{"compound": "SiHCl₃* dissociation into SiHCl₂* and Cl* on Si-terminated TaSi₂(101̄2) with 15.7 preadsorbed F atoms per nm²", "system": "lateral cell area: 1.53 nm²", "method": "r2SCAN+rVV10//rev-vdW-DF2", "remark": "the same calculation in rev-vdW-DF2 missed its lab check on clean surfaces' barriers; the layer has a lower arrangement that the search missed; the surface itself rearranges; counts from the reactant's rearranged layer; the top may be too high, as its layer is in a higher form than the reactant's; the search may have missed a lower arrangement of the layer; may include a further rebuilding of the surface; further bonds break past the saddle; it binds differently on the clean surface", "change in apparent activation energy relative to the clean surface, both measured from the gas phase [eV]": 2.60}
{"compound": "SiH(CH₃)₃* dissociation to Si(CH₃)₃* + H* on F/Ru(0001) with 11.8 F atoms/nm²", "system": "lateral cell area: 1.02 nm²", "method": "rev-vdW-DF2", "remark": "this method missed its lab check on clean surfaces' barriers; the barrier may be too high, as the path starts above the reactants' lowest state", "barrier height from the adsorbed reactant to the transition state [eV]": 1.08}
{"compound": "monoclinic ZrO₂", "system": "Ga on the Zr site adjacent to Ga on the Zr site, charge -1, spin 1/2, about C1 symmetry, nucleus: O with 1 Ga at 1.91 Å and 2 Zr at 2.10 to 2.13 Å, 2.77 Å from the atom with the most spin", "method": "HSE06 hybrid DFT", "remark": "this charge is never the stable one", "¹⁷O A-tensor eigenvalue of smallest magnitude [MHz]": 0.06, "principal component of A(¹⁷O) with the second-largest magnitude [MHz]": 0.36, "largest-magnitude principal value of the ¹⁷O hyperfine tensor [MHz]": -9.99, "core-polarization contribution to the ¹⁷O isotropic hyperfine coupling constant [MHz]": 2.49}
{"compound": "AlN(101̄0) with all Al on-top sites singly occupied by OH and all N on-top sites by H", "system": "band of the Al-O stretch of OH bonded to Al (mixed with the motion of the slab's own bonds; 2 modes per cell) at the reacting site after the step O-H* + SiMe3(NMe2) → O-SiMe3* + HNMe2, A_cell = 0.9 nm²", "method": "r2SCAN+rVV10", "remark": "the product may have lower forms", "mean length of the bonds involved in the stretch [Å]": 1.732, "Cartesian force constant of the bonded pair projected onto the bond axis [eV/Å²]": 19.5, "contribution of the assigned motion to the band [%]": 76}
{"compound": "amorphous In-Ga-Zn oxide (In:Ga:Zn = 2:3:1)", "system": "O atom (bonded to 2 In and 2 Ga; 3.54 Å from the defect) at an O vacancy holding one H (charge -1; as H on metal; the missing O was bonded to 1 In, 1 Ga and 2 Zn; nearest metals Zn at 1.8 Å, Zn at 1.9 Å, Ga at 2.1 Å, In at 2.4 Å and In at 3.4 Å)", "method": "r2SCAN meta-GGA", "remark": "such values missed their lab check; a learned potential made the glass; metals trap two of the electrons, and in HSE06 such forms are almost never as stable as charge +1", "¹⁷O NMR quadrupolar coupling parameter C_Q [MHz]": 3.03, "EFG tensor asymmetry": 0.49}
{"compound": "a-InGaZnO (In:Ga:Zn = 2:1:3)", "system": "Zn atom (bonded to 4 O; to 5 O without the defect; 2.43 Å from the defect) at an O vacancy holding one H (charge -1; as H on metal; the missing O was bonded to 1 In and 3 Zn; nearest metals Zn at 2.0 Å, Zn at 2.2 Å, In at 2.2 Å, Zn at 2.4 Å and Zn at 3.2 Å)", "method": "r2SCAN meta-GGA", "remark": "such values missed their lab check; a learned potential made the glass; it may ionize in a larger cell; metals trap two of the electrons, and in HSE06 such forms are almost never as stable as charge +1", "⁶⁷Zn quadrupole coupling constant (C_Q) [MHz]": 44.5, "EFG tensor asymmetry": 0.07}
{"compound": "adsorbate-free Al(111)", "system": "F atom (bonded to 2 Al of the surface) of reacted NF3 (split into N (on Al) and 3 × F (on Al)), adsorbed at a surface density of 0.91 × 10¹⁴ per cm²", "method": "r2SCAN ΔSCF on r2SCAN+rVV10 geometries", "remark": "its lab check passed, but had no case like this; other products may be lower", "F 1s core-level binding energy relative to EF (calibrated against one experimental peak) [eV]": 686.03}
{"compound": "amorphous SiBCN with 8% H (modelled as Si28B24N54C8H10)", "system": "one NO molecule, at one cell's lowest site, centred 2.65 Å from the nearest atom of the undisturbed glass, closest contact O to H 2.35 Å", "method": "PBE0-D3(BJ) on r2SCAN+rVV10 geometries", "remark": "not checked against measurements; the glass is a bond-switching model; the search can miss sites where the gas takes an electron or reacts; for the intact gas, which may also react with the glass", "incorporation energy relative to the isolated gas species (negative if bound) [eV]": -0.32}
{"compound": "Sb cluster with 2 atoms on Cu(100)", "system": "lowest-lying isomer found, unreacted with the support", "method": "r2SCAN+rVV10", "remark": "this method missed its lab check", "average adatom–adatom binding energy per atom of the cluster, isolated-adatom reference (positive = attractive) [eV]": 0.06, "energy required to detach a single atom from the cluster onto the bare surface as an isolated adatom [eV]": 0.12, "Eb = (E_slab + n E_atom − E_cluster/slab)/n [eV]": 3.88}
{"compound": "amorphous Ga2O3", "system": "O atom (bonded to 3 Ga; 3.21 Å from the defect) at interstitial H (charge -1; as a hydroxyl; nearest metals Ga at 2.3 Å, Ga at 2.5 Å, Ga at 2.7 Å, Ga at 2.8 Å and Ga at 3.0 Å)", "method": "LAK on r2SCAN geometries", "remark": "such values missed their lab check; a learned potential made the glass; metals trap two of the electrons; includes a lasting rearrangement of the glass", "¹⁷O NMR quadrupolar coupling parameter C_Q [MHz]": 3.47}
{"compound": "gallium zinc oxide (amorphous, 1 Ga per 1 Zn)", "system": "Ga atom (bonded to 4 O; to 5 O without the defect; 2.23 Å from the defect) at an O vacancy (charge +2; the missing O was bonded to 1 Ga and 3 Zn; nearest metals Ga at 2.2 Å, Zn at 2.7 Å, Zn at 2.8 Å, Zn at 2.8 Å and Zn at 3.1 Å)", "method": "LAK on r2SCAN geometries", "remark": "such values missed their lab check; a learned potential made the glass; includes a lasting rearrangement of the glass", "nuclear quadrupole coupling constant C_Q of ⁷¹Ga [MHz]": 19.3}
{"compound": "EtCp–SiCl₂ bond scission in adsorbed cyclo[C(CH₂CH₃)(SiCl₂)CHCHCHCH] on Co/Si-terminated CoSi₂(110) (both fragments adsorbed)", "method": "harmonic transition-state theory on r2SCAN+rVV10//rev-vdW-DF2", "remark": "the same calculation in rev-vdW-DF2 missed its lab check on barriers", "log10 of the forward rate coefficient in s⁻¹ at 200 °C": 5.0, "log10 of the forward rate coefficient in s⁻¹ at 300 °C": 6.5, "log10 of the forward rate coefficient in s⁻¹ at 400 °C": 7.6, "log₁₀(k_−1/s⁻¹), reverse step, per site with θ = 1 for each reacting adsorbate, T = 300 °C": 5.4}
{"compound": "O vacancy near the interface of SiO₂ on both polar faces of 4H-SiC", "system": "3.1 Å into the amorphous SiO2 from interface 1, the Si face, (0001), of 4H-SiC against SiO2, total charge 0, reaction: Si-Si + a free H atom → Si• + H-Si, or a bridge of H", "method": "r2SCAN + transition-state theory with a kT/h prefactor", "remark": "one path at one site in one model; not checked against measurements", "log10 of the reverse-reaction rate per second with zero-point vibrational energy correction, 125 °C": -10.7, "log10 of the reverse-reaction rate per second with zero-point vibrational energy correction, 400 °C": -0.8}
{"compound": "o-Hf₀.₅Zr₀.₅O₂ (Pca2₁, polar) with 3.12% of O sites vacant and uncompensated", "system": "(111) film, +2% biaxial strain, Hf₁₆Zr₁₆O₆₂ SQS cell, homogeneous polarization switching with polar and spacer layers interchanged", "method": "DFT (PBEsol)", "remark": "not checked against measurements; another path to the same state is lower", "ferroelectric switching barrier [meV per formula unit]": 89.9}
{"compound": "amorphous InGaZnO₄ surface model (OH coverage = 6.9 nm⁻²)", "system": "band of the O-H stretch of hydrogen-bonded OH bonded to two Zn (one mode per cell) at the reacting site after the step O-H* + O-WF5* → (O)2WF4* + HF (earlier: WF6 binds at O-H and loses F as HF), A_cell = 1.2 nm²", "method": "DFT (PBEsol)", "remark": "not checked against measurements; one small patch, and a learned potential made the glass; the product may have lower forms; rough, from few k-points", "absolute IR intensity A per cell (E ∥ surface, both directions summed) [km/mol]": 700}
{"compound": "bond scission in SiH₃Cl* giving SiH₂Cl* + H* on Si-terminated tetragonal WSi₂(112) after adsorption of an additional 14.5 Si atoms nm⁻²", "system": "lateral cell area: 1.24 nm²", "method": "harmonic transition-state theory on rev-vdW-DF2", "remark": "this method missed its lab check on clean surfaces' barriers; the surface itself rearranges; the layer rearranges into a lower form than its reference; an adsorbed state may be short-lived; the search may have missed a lower arrangement of the layer", "log10 of the forward rate coefficient in s⁻¹ at 200 °C": 8.3, "log10 of the forward rate coefficient in s⁻¹ at 300 °C": 8.8, "log10 of the forward rate coefficient in s⁻¹ at 400 °C": 9.2}
{"compound": "monoclinic HfO₂", "system": "Al on the Hf site adjacent to La on the Hf site, charge -1, spin 1/2, about C1 symmetry, nucleus: O with 1 O at 2.11 Å and 3 Hf at 2.12 to 2.15 Å, 2.11 Å from the atom with the most spin", "method": "HSE06 hybrid DFT", "remark": "this charge is never the stable one", "p-orbital spin population in the atom's PAW sphere [electrons]": 0.415}
{"compound": "a 4-layer stack of InSe in AbbA BccB CbbC AccA stacking", "system": "sites lettered from the bottom, anions in capitals", "method": "optB86b-vdW", "remark": "not checked against measurements; sensitive to the choice of valence shells", "interlayer binding energy per van der Waals gap [meV/Å^2]": 18.73}
{"compound": "a-InGaZnO (In:Ga:Zn = 1:4:1)", "system": "O atom (bonded to 3 Ga; 3.40 Å from the defect) at an O vacancy (charge 0; the missing O was bonded to 1 In and 2 Ga; nearest metals Ga at 1.8 Å, In at 1.8 Å, Ga at 2.6 Å, Ga at 3.3 Å and Ga at 3.3 Å)", "method": "r2SCAN meta-GGA", "remark": "such values missed their lab check; a learned potential made the glass", "¹⁷O NMR quadrupolar coupling parameter C_Q [MHz]": 4.11, "EFG tensor asymmetry": 0.86}
{"compound": "SiO₂(101) (α-cristobalite, 4.9 Cl/nm²)", "system": "etch step (*O)3SiCl + HF(g) → (*O)2SiClF + *OH (HF breaking the Si-O back bond), 1.63 nm² slab model", "method": "transition-state theory on rev-vdW-DF2//r2SCAN+rVV10", "remark": "r2SCAN+rVV10 missed its lab check on barriers", "common logarithm of the rate in s⁻¹ per empty site for crossing the barrier from the gas at 1 Torr and 25 °C": -13.5, "common logarithm of the rate in s⁻¹ per empty site for crossing the barrier from the gas at 1 Torr and 250 °C": -6.7, "common logarithm of the rate in s⁻¹ per empty site for crossing the barrier from the gas at 1 Torr and 600 °C": -3.0, "log base 10 of the per-second reaction rate constant of the adsorbed species at 25 °C": -7.0, "log base 10 of the per-second reaction rate constant of the adsorbed species at 250 °C": 1.0}
{"compound": "Sb cluster with 4 atoms on Rh(111)", "system": "lowest-lying isomer found, unreacted with the support", "method": "r2SCAN+rVV10", "remark": "this method missed its lab check; the program warned about an electronic state; the slab's magnetism may be an artefact", "average adatom–adatom binding energy per atom of the cluster, isolated-adatom reference (positive = attractive) [eV]": -0.04, "energy required to detach a single atom from the cluster onto the bare surface as an isolated adatom [eV]": -0.13, "Eb = (E_slab + n E_atom − E_cluster/slab)/n [eV]": 4.73, "ΔE of fission into supported clusters of size 2 and 2 [eV]": -0.16}
{"compound": "reaction Rh(CH2CHCH2)(CO)2* → Rh(CO)2* + CH2CHCH2* on Si-terminated MnP-type RhSi(011) (axes b < a < c) precovered with 12.6 H per nm²", "system": "lateral cell area: 1.58 nm²", "method": "RPBE//rev-vdW-DF2", "remark": "the layer rearranges into a higher form than its reference, and a lower one may exist; the surface itself rearranges; only an estimate, as no saddle converged; the reactant is unbound in this method, so this means little", "barrier height from the adsorbed reactant to the transition state [eV]": 0.29}
{"compound": "the reaction Sc(acac)3* → Sc(CH3C(O)CHC(CH2)O)(acac)2* + H* on Sc/Si-terminated ScSi(010) (axes c < a < b)", "system": "acac: acetylacetonate", "method": "r2SCAN+rVV10//rev-vdW-DF2", "remark": "this method puts whole depositions too far uphill", "reaction energy at infinite separation of the adsorbed species [eV]": -0.44}
{"compound": "Al(CH₃)₂(ads) on (Al,Ir)-terminated IrAl(110) with Cl preadsorbed at 7.8 nm⁻²", "system": "lateral cell area: 1.02 nm²", "method": "RPBE//rev-vdW-DF2", "remark": "the same calculation in rev-vdW-DF2 missed its lab check on clean surfaces; it binds differently on the clean surface", "E_ads − E_ads(clean surface), positive if weaker [eV]": 0.15}